First-principles data

- La2CrIr3P4 [P-4m2]: HSE06 average DOS within approximately ±0.2 eV of the Fermi level 0.241 states/eV per atom, electron spin polarization in an energy window around E_F -0.64 %, maximum atom-resolved spin moment 3.373 μ_B
- Cu6TaVTe8 [P-4m2], +2% biaxial strain in the (110) plane: HSE06 volume 28 A^3/atom